Task: estimate the r2SCAN meta-GGA result for ordered LaP0.8Sb0.2 [C2/m].
Answer: unit-cell edge length a 14.47 Å, cell length b 4.353 Å, unit-cell parameter c 10.71 Å, theoretical density 5.319 g/cm³, average distance from each atom to its closest neighbor 3.026 Å and β (conventional cell) 119.5 deg

Task: estimate the DFT-LDA result for a neutral Ta vacancy defect in TaWCr2 [Fm-3m] (32 atoms per supercell).
Answer: density of electronic states g(E) within roughly 0.4 eV on either side of the Fermi level 0.847 states/eV per atom

Task: estimate the r²SCAN+SOC result for Cs2Rh2Se3S [Cm] (remark: doubtful).
Answer: m_e* 0.35 mₑ

Task: estimate the HSE06 hybrid DFT result for Zr on the Ti site in ScTi2Al4 [I4/mmm] (1 of 8 replaced).
Answer: density of electronic states g(E) within roughly 0.4 eV on either side of the Fermi level 0.621 states/eV per atom

Q: What does r2SCAN meta-GGA give for YSc2Hf3N6 [C2/m]?
A: The unit-cell edge length a is 5.587 Å, the cell length b is 9.677 Å, the unit-cell parameter c is 5.618 Å, the theoretical density is 9.250 g/cm³, the average distance from each atom to its closest neighbor is 2.234 Å and the β (conventional cell) is 109.3 deg.

Task: estimate the PET-OMat-S (machine-learned potential) result for VTa3NbC5 [R3m].
Answer: second-order elastic constant C44 209.8 GPa and Poisson's ratio (Voigt–Reuss–Hill average) 0.251

Task: estimate the vdW-DF3-opt2 result for As on the Pd site in A15 V3Pd [Pm-3n] (1 of 8 replaced).
Answer: substitution energy E_sub -1.44 eV

Q: What does EV93 give for the (0 1 0) surface of Cs2Cd2OSe2 [C2/m] (film 4.3 angstroms in thickness)?
A: The VBM depth below vacuum is 2.56 eV.

Task: estimate the TPSS result for La4B2N5 [C2/m] (remark: doubtful: it includes the strain energy of another functional's geometry).
Answer: E_form -1.38 eV per atom

Task: estimate the r2SCAN meta-GGA result for MgB2S4 [I4/m].
Answer: m_e* 0.61 mₑ

Task: estimate the PBEsol+DMFT result for the (110) surface of TaVRuAl [F-43m] (8.7 Å film).
Answer: largest local d moment surviving at long times in the paramagnet 2.492 μ_B and largest instantaneous d-electron local moment 2.919 μ_B

Task: estimate the HSE06 hybrid DFT result for the (0 0 1) surface of Ni2Cu [I41/amd] (film 10.5 angstroms in thickness).
Answer: net magnetic moment μ 0.60 μ_B/atom